At the r2SCAN meta-GGA level, tantalum nitride (TaN) (Fm-3m) (under [111] uniaxial tensile stress) (remark: in r2SCAN the structure is unstable, or nearly so, even before it's strained) shows a Ta-N bond length (most elongated bond of this type) under a tensile strain of 0% of 2.198 Å, a Ta-N bond length (most elongated bond of this type) under a tensile strain of 1% of 2.199 Å, a Ta-N bond length (most elongated bond of this type) under a tensile strain of 2.5% of 2.201 Å, a Ta-N bond length (most elongated bond of this type) under a tensile strain of 5% of 2.206 Å, a Ta-N bond length (most elongated bond of this type) under a tensile strain of 7.5% of 2.212 Å and a Ta-N bond length (most elongated bond of this type) under a tensile strain of 10% of 2.218 Å.